Al₅N₆Sc in C2/m by GGA-PBEsol -> hole eff. mass (directional harmonic avg.) 0.548 mₑ, Voigt–Reuss–Hill shear modulus 194.3 GPa, E_VRH 462.8 GPa, ν (Hill average) 0.191, longitudinal wave speed cL in a polycrystal 11.08 km/s
ordered GaP₀.₅As₀.₅ in Cm, -2% biaxial strain in the (100) plane by GGA-PBEsol -> hole eff. mass (directional harmonic avg.) 0.167 mₑ, E(ε) − E(0) 9.490 meV per atom, avg. in-plane stress (+ = tension) -3.497 GPa
AlO₃Sc in Cm, -2.4% uniaxial strain along [100], other dimensions held by GGA-PBEsol (remark: doubtful) -> hole eff. mass (directional harmonic avg.) 1.504 mₑ
ordered Zr₀.₅Ti₀.₅Cl₄ in P2, +1.5% biaxial strain in the (001) plane, other dimensions held by LDA (remark: doubtful) -> hole eff. mass (directional harmonic avg.) 1.904 mₑ
ordered Ge₀.₂₅Si₀.₇₅ in R3m by GFN1-xTB (tight binding) (remark: doubtful: the gap is so narrow that the bands may be inverted) -> hole eff. mass (directional harmonic avg.) 0.285 mₑ
CdO₆Zn₅ in P3m1 by GGA-PBE (remark: doubtful: the gap is so narrow that the bands may be inverted) -> hole eff. mass (directional harmonic avg.) 0.305 mₑ
N₃Na₃W in Cc by r²SCAN (remark: doubtful) -> hole eff. mass (directional harmonic avg.) 3.066 mₑ
ordered Sn₀.₇₅Ge₀.₂₅S₂ in P2/m by LDA -> hole eff. mass (directional harmonic avg.) 0.382 mₑ
HfO₆Pb₂Ti in P4/mmm by r2SCAN+rVV10 (remark: doubtful: the differences between the cells may be largely numerical noise or rounding) -> hole eff. mass (directional harmonic avg.) 0.474 mₑ
tetragonal O₃W in P4/nmm, +3% shear strain between [001] and [110] by WC (remark: doubtful) -> hole eff. mass (directional harmonic avg.) 1.684 mₑ
wurtzite CdS in P63mc, +4.5% shear strain between [11-20] and [0001] by PBE+D3(BJ) -> hole eff. mass (directional harmonic avg.) 0.330 mₑ, E(ε) − E(0) 2.175 meV per atom, shear stress component 0.605 GPa [measured: unstrained CdS (wurtzite, P63mc): hole mass = 0.8 m_e]
O₆PbSr₂Ti in P4/mmm by TPSS -> hole eff. mass (directional harmonic avg.) 0.550 mₑ
B1 FLi by r²SCAN (remark: doubtful) -> hole eff. mass (directional harmonic avg.) 2.374 mₑ
PbCd2SeTe2 in Cm by r²SCAN -> hole eff. mass (directional harmonic avg.) 0.624 mₑ
HfC in P63mc by GGA-PBE -> hole eff. mass (directional harmonic avg.) 0.944 mₑ
Al3PAs2 in Imm2 by LDA -> hole eff. mass (directional harmonic avg.) 0.265 mₑ
zinc-blende InP in F-43m, +2% uniaxial strain along [111] by r2SCAN+rVV10 -> hole eff. mass (directional harmonic avg.) 0.164 mₑ [measured: unstrained InP (zincblende, F-43m): hole mass = 0.6 m_e]
ordered Hf₀.₅Zr₀.₅O₂ in Pc, +2.25% biaxial strain in the (010) plane by GLLB-SC -> hole eff. mass (directional harmonic avg.) 1.507 mₑ
AlB4P5 in Cm by GGA-PBEsol (remark: doubtful) -> hole eff. mass (directional harmonic avg.) 0.343 mₑ
Ba₂Hf₃O₉Pb in P4/mmm, +1.5% biaxial strain in the (110) plane by GGA-PBE -> hole eff. mass (directional harmonic avg.) 1.671 mₑ, avg. in-plane stress (+ = tension) 4.476 GPa
ordered MgS₀.₈Se₀.₂ in R3m by GGA-PBE -> hole eff. mass (directional harmonic avg.) 0.713 mₑ
GeIn₂O₇Si in Cm, on the lattice of Y2SiGeO7 by r²SCAN (remark: doubtful) -> hole eff. mass (directional harmonic avg.) 2.810 mₑ
Al₃La₂O₉Sc in Cmmm, on the lattice of La2YAl3O9 by GGA-PBE -> hole eff. mass (directional harmonic avg.) 0.855 mₑ
BaO₆SnSrZr in F-43m by GGA-PBE (remark: doubtful) -> hole eff. mass (directional harmonic avg.) 1.253 mₑ